## Sc2Ga2Al (P4/mbm), neutral Al vacancy, 30-atom cell
MS-B86bl results
near-Fermi-level density of states (DOS, window half-width ≈ 0.4 eV): 0.508 states/eV per atom

## ZrHf2Ta2Co (I-4m2)
GAM results
near-Fermi-level density of states (DOS, window half-width ≈ 0.4 eV): 1.082 states/eV per atom
spin polarization ratio near the Fermi energy: 1.23 %

## Hf₃Rh₂NiInAl₂ (Cm)
r2SCAN+rVV10 results
near-Fermi-level density of states (DOS, window half-width ≈ 0.4 eV): 0.442 states/eV per atom

## Ti₂Pd₉Al (P4/mmm), point defect Ga_{Al}, 1 of 4 replaced
r2SCAN results
near-Fermi-level density of states (DOS, window half-width ≈ 0.4 eV): 0.439 states/eV per atom

## CaAu₄Al₈Si (P4mm), point defect V_{Au}× (site 1 of 4), supercell size: 28 atoms
r2SCAN results
near-Fermi-level density of states (DOS, window half-width ≈ 0.4 eV): 0.287 states/eV per atom

## Fe₅Co₃B₈ (Pmm2)
vdW-DF-C09 results
near-Fermi-level density of states (DOS, window half-width ≈ 0.4 eV): 0.718 states/eV per atom
spin polarization ratio near the Fermi energy: -30.81 %
largest local magnetic moment (spin contribution): 1.221 Bohr magnetons

## CaF2-type NiSi₂, point defect Mn_{Si}, 1 of 16 replaced
PBEsol results
near-Fermi-level density of states (DOS, window half-width ≈ 0.4 eV): 0.291 states/eV per atom
spin polarization ratio near the Fermi energy: -3.37 %
net magnetic moment of the simulation cell (spin only): 3.977 Bohr magnetons
largest local magnetic moment (spin contribution): 3.218 Bohr magnetons

## Ti2AlC MAX phase (P63/mmc)
LDA results
near-Fermi-level density of states (DOS, window half-width ≈ 0.4 eV): 0.415 states/eV per atom